Simulation summary

compound, case, method, remark, result
the gas-phase ligand exchange ScBr3 + AlCl3 → ScBr2Cl + AlBrCl2, -, collision-limit rate theory on PBE0-D3(BJ)//ωB97X-D3(BJ), "not checked against measurements; no saddle was found, and the real rate may be far lower; the pair may be trapped as a complex", upper bound on log10 k_HPL at 100 °C (k in cm³/molecule/s) -9.7; upper bound on log10 k_HPL at 200 °C (k in cm³/molecule/s) -9.6; upper bound on log10 k_HPL at 300 °C (k in cm³/molecule/s) -9.6; upper bound on log10 k_HPL at 400 °C (k in cm³/molecule/s) -9.6
gas-phase oxidative addition CoCp(CO) + SiH2Cl2 → CoH(SiHCl2)Cp(CO), -, collision-limit rate theory on PW6B95-D3(BJ)//ωB97X-D3(BJ), "the same calculation in ωB97M-V missed its lab check on rates; no saddle was found, and the real rate may be far lower; needs a change of spin, so may be far slower; may be far slower at low pressure", singlet-channel upper bound on log₁₀[k∞(100 °C)/(cm³ molecule⁻¹ s⁻¹)] -9.5; singlet-channel upper bound on log₁₀[k∞(200 °C)/(cm³ molecule⁻¹ s⁻¹)] -9.5; singlet-channel upper bound on log₁₀[k∞(300 °C)/(cm³ molecule⁻¹ s⁻¹)] -9.6; singlet-channel upper bound on log₁₀[k∞(400 °C)/(cm³ molecule⁻¹ s⁻¹)] -10.0
the gas-phase oxidative addition Ru(C6H6) + Si2H6 → Ru(C6H6)(SiH3)2, -, collision theory for hard spheres 5 Å across, "not checked against measurements; no saddle was found, and the real rate may be far lower; may be far slower at low pressure", upper bound on log10 k_HPL at 100 °C (k in cm³/molecule/s) -9.5; upper bound on log10 k_HPL at 200 °C (k in cm³/molecule/s) -9.4; upper bound on log10 k_HPL at 300 °C (k in cm³/molecule/s) -9.4; upper bound on log10 k_HPL at 400 °C (k in cm³/molecule/s) -9.4
formation of Hf(SiCl3)Cl3 from HfCl4 and SiCl2 via gas-phase insertion, -, collision-limit rate theory on r2SCAN-D4//ωB97X-D3(BJ), "the same calculation in ωB97M-V missed its lab check on rates; no saddle was found, and the real rate may be far lower; may be far slower at low pressure; the bond is only partly broken in the product", upper bound on log10 k_HPL at 100 °C (k in cm³/molecule/s) -9.6; upper bound on log10 k_HPL at 200 °C (k in cm³/molecule/s) -9.7; upper bound on log10 k_HPL at 300 °C (k in cm³/molecule/s) -10.1; upper bound on log10 k_HPL at 400 °C (k in cm³/molecule/s) -10.6
the gas-phase ligand exchange Hf(N(CH3)2)4 + AlH3 → HfH(N(CH3)2)3 + AlH2(N(CH3)2), -, collision-limit rate theory on r2SCAN-D4//ωB97X-D3(BJ), "not checked against measurements; no saddle was found, and the real rate may be far lower; the pair may be trapped as a complex", upper bound on log10 k_HPL at 100 °C (k in cm³/molecule/s) -9.4; upper bound on log10 k_HPL at 200 °C (k in cm³/molecule/s) -9.3; upper bound on log10 k_HPL at 300 °C (k in cm³/molecule/s) -9.3; upper bound on log10 k_HPL at 400 °C (k in cm³/molecule/s) -9.3
gas-phase reaction SnCl2 + N2H4 → Sn(NH2NH)Cl + HCl, -, collision-limit rate theory on PBE0-D3(BJ)//ωB97X-D3(BJ), "the same calculation in ωB97M-V missed its lab check on rates; no saddle was found, and the real rate may be far lower", upper bound on log10 k_HPL at 100 °C (k in cm³/molecule/s) -20.8; upper bound on log10 k_HPL at 200 °C (k in cm³/molecule/s) -18.5; upper bound on log10 k_HPL at 300 °C (k in cm³/molecule/s) -17.0; upper bound on log10 k_HPL at 400 °C (k in cm³/molecule/s) -15.9
bimolecular gas-phase exchange TaF5 + AlI3 → TaF4I + AlFI2, -, collision-limit rate theory on r2SCAN-D4//ωB97X-D3(BJ), "not checked against measurements; no saddle was found, and the real rate may be far lower", upper bound on log10 k_HPL at 100 °C (k in cm³/molecule/s) -10.7; upper bound on log10 k_HPL at 200 °C (k in cm³/molecule/s) -10.3; upper bound on log10 k_HPL at 300 °C (k in cm³/molecule/s) -10.0; upper bound on log10 k_HPL at 400 °C (k in cm³/molecule/s) -9.9
bimolecular gas-phase exchange Nb(CH3)3Cl2 + Al(CH3)3 → Nb(CH3)4Cl + Al(CH3)2Cl, -, collision-limit rate theory on ωB97M-V//ωB97X-D3(BJ), "not checked against measurements; no saddle was found, and the real rate may be far lower; a second search found a slower path, over a saddle", upper bound on log10 k_HPL at 100 °C (k in cm³/molecule/s) -11.5; upper bound on log10 k_HPL at 200 °C (k in cm³/molecule/s) -11.0; upper bound on log10 k_HPL at 300 °C (k in cm³/molecule/s) -10.6; upper bound on log10 k_HPL at 400 °C (k in cm³/molecule/s) -10.4
gas-phase ligand-exchange pathway from Ni(tmeda)Cl2 + AlH3 to NiH(tmeda)Cl + AlH2Cl, tmeda: tetramethylethylenediamine, collision-limit rate theory on ωB97M-V//ωB97X-D3(BJ), "not checked against measurements; no saddle was found, and the real rate may be far lower; a ground state's spin is unsure; the pair may be trapped as a complex", upper bound on log10 k_HPL at 100 °C (k in cm³/molecule/s) -9.5; upper bound on log10 k_HPL at 200 °C (k in cm³/molecule/s) -9.4; upper bound on log10 k_HPL at 300 °C (k in cm³/molecule/s) -9.4; upper bound on log10 k_HPL at 400 °C (k in cm³/molecule/s) -9.3
formation of Nb(SiCl2I)I4 from NbI5 and SiCl2 via gas-phase insertion, -, collision theory for hard spheres 5 Å across, "not checked against measurements; no saddle was found, and the real rate may be far lower; may be far slower at low pressure; a second search found a slower path, over a saddle", upper bound on log10 k_HPL at 100 °C (k in cm³/molecule/s) -9.6; upper bound on log10 k_HPL at 200 °C (k in cm³/molecule/s) -9.6; upper bound on log10 k_HPL at 300 °C (k in cm³/molecule/s) -9.5; upper bound on log10 k_HPL at 400 °C (k in cm³/molecule/s) -9.5
bimolecular gas-phase exchange RhCl(PF3)2 + BH3 → RhH(PF3)2 + BH2Cl, -, collision-limit rate theory on r2SCAN-D4//ωB97X-D3(BJ), "not checked against measurements; no saddle was found, and the real rate may be far lower; the pair may be trapped as a complex", upper bound on log10 k_HPL at 100 °C (k in cm³/molecule/s) -9.4; upper bound on log10 k_HPL at 200 °C (k in cm³/molecule/s) -9.3; upper bound on log10 k_HPL at 300 °C (k in cm³/molecule/s) -9.2; upper bound on log10 k_HPL at 400 °C (k in cm³/molecule/s) -9.2
gas-phase ligand exchange Al(CH3CH(CH3)O)(CH3)2 + AlH3 → AlH(CH3CH(CH3)O)(CH3) + AlH2(CH3), -, collision-limit rate theory on PW6B95-D3(BJ)//ωB97X-D3(BJ), "not checked against measurements; no saddle was found, and the real rate may be far lower; the pair may be trapped as a complex", upper bound on log10 k_HPL at 100 °C (k in cm³/molecule/s) -9.5; upper bound on log10 k_HPL at 200 °C (k in cm³/molecule/s) -9.4; upper bound on log10 k_HPL at 300 °C (k in cm³/molecule/s) -9.4; upper bound on log10 k_HPL at 400 °C (k in cm³/molecule/s) -9.3
gas-phase ligand exchange Mo(N(CH3)2)4 + Al(CH3)2Cl → Mo(N(CH3)2)3Cl + Al(N(CH3)2)(CH3)2, -, collision-limit rate theory on PBE0-D3(BJ)//ωB97X-D3(BJ), "not checked against measurements; no saddle was found, and the real rate may be far lower", upper bound on log10 k_HPL at 100 °C (k in cm³/molecule/s) -10.6; upper bound on log10 k_HPL at 200 °C (k in cm³/molecule/s) -10.3; upper bound on log10 k_HPL at 300 °C (k in cm³/molecule/s) -10.0; upper bound on log10 k_HPL at 400 °C (k in cm³/molecule/s) -9.9
the gas-phase ligand exchange Al(N(CH3)2)3 + Al(CH3)3 → Al(N(CH3)2)2(CH3) + Al(N(CH3)2)(CH3)2, -, collision theory for hard spheres 5 Å across, "not checked against measurements; no saddle was found, and the real rate may be far lower; the pair may be trapped as a complex", upper bound on log10 k_HPL at 100 °C (k in cm³/molecule/s) -9.5; upper bound on log10 k_HPL at 200 °C (k in cm³/molecule/s) -9.5; upper bound on log10 k_HPL at 300 °C (k in cm³/molecule/s) -9.4; upper bound on log10 k_HPL at 400 °C (k in cm³/molecule/s) -9.4
gas-phase formation of Sc(SiH3)Br2 and HBr from ScBr3 and SiH4 by silylation, -, collision-limit rate theory on r2SCAN-D4//ωB97X-D3(BJ), "not checked against measurements; no saddle was found, and the real rate may be far lower", upper bound on log10 k_HPL at 100 °C (k in cm³/molecule/s) -39.8; upper bound on log10 k_HPL at 200 °C (k in cm³/molecule/s) -33.1; upper bound on log10 k_HPL at 300 °C (k in cm³/molecule/s) -28.7; upper bound on log10 k_HPL at 400 °C (k in cm³/molecule/s) -25.5
the gas-phase protolysis CuCl + HN(CH3)2 → Cu(N(CH3)2) + HCl, -, collision-limit rate theory on ωB97M-V//ωB97X-D3(BJ), "this method missed its lab check on rates; no saddle was found, and the real rate may be far lower; the pair may be trapped as a complex", upper bound on log10 k_HPL at 100 °C (k in cm³/molecule/s) -30.9; upper bound on log10 k_HPL at 200 °C (k in cm³/molecule/s) -26.3; upper bound on log10 k_HPL at 300 °C (k in cm³/molecule/s) -23.3; upper bound on log10 k_HPL at 400 °C (k in cm³/molecule/s) -21.2